First-principles data

[DFT-r2SCAN] HfNbMo6 (Amm2): interband contribution to ε_2 at 3 eV = 20, interband contribution to ε_2 at 5 eV = 15
[DFT-r2SCAN] YNi3 (R-3m): interband contribution to ε_2 at 3 eV = 12, interband contribution to ε_2 at 5 eV = 7.0
[DFT-r2SCAN] BaIrZn2Ga (P4/mmm): interband contribution to ε_2 at 3 eV = 17, interband contribution to ε_2 at 5 eV = 8.3
[DFT-r2SCAN] Dy3PbC (Pm-3m): interband contribution to ε_2 at 0.5 eV = 0.73, interband contribution to ε_2 at 0.75 eV = 3.5, interband contribution to ε_2 at 1 eV = 12, interband contribution to ε_2 at 1.25 eV = 14, interband contribution to ε_2 at 1.5 eV = 20, interband contribution to ε_2 at 2 eV = 19
[DFT-r2SCAN] Ca2Pd2GaAl (Ibam): interband contribution to ε_2 at 3 eV = 5.2, interband contribution to ε_2 at 5 eV = 4.1
[DFT-r2SCAN] Pd6Pt2Cu (C2/m): interband contribution to ε_2 at 3 eV = 9.3, interband contribution to ε_2 at 5 eV = 4.9
[DFT-r2SCAN] Ti2Ir2PdCuAl2 (P-4m2): interband contribution to ε_2 at 0.5 eV = 52, interband contribution to ε_2 at 0.75 eV = 23, interband contribution to ε_2 at 1 eV = 13, interband contribution to ε_2 at 1.25 eV = 15, interband contribution to ε_2 at 1.5 eV = 20, interband contribution to ε_2 at 2 eV = 19
[DFT-r2SCAN] KNa11 (P6/mmm): interband contribution to ε_2 at 3 eV = 0.11, interband contribution to ε_2 at 5 eV = 0.05
[DFT-r2SCAN] ScZrPt2Zn2 (P-3m1): interband contribution to ε_2 at 0.5 eV = 88, interband contribution to ε_2 at 0.75 eV = 60, interband contribution to ε_2 at 1 eV = 36, interband contribution to ε_2 at 1.25 eV = 22, interband contribution to ε_2 at 1.5 eV = 16, interband contribution to ε_2 at 2 eV = 13
[DFT-r2SCAN] SrCa2LaAu4 (R-3m): interband contribution to ε_2 at 0.5 eV = 94, interband contribution to ε_2 at 0.75 eV = 32, interband contribution to ε_2 at 1 eV = 16, interband contribution to ε_2 at 1.25 eV = 9.3, interband contribution to ε_2 at 1.5 eV = 7.3, interband contribution to ε_2 at 2 eV = 5.9
[r2SCAN+rVV10] SrCaZn2Bi4 (I4mm): interband contribution to ε_2 at 0.5 eV = 25, interband contribution to ε_2 at 0.75 eV = 16, interband contribution to ε_2 at 1 eV = 6.7, interband contribution to ε_2 at 1.25 eV = 4.0, interband contribution to ε_2 at 1.5 eV = 5.7, interband contribution to ε_2 at 2 eV = 12
[DFT-r2SCAN] TiRh4Zn3 (P4/mmm): interband contribution to ε_2 at 3 eV = 22, interband contribution to ε_2 at 5 eV = 7.8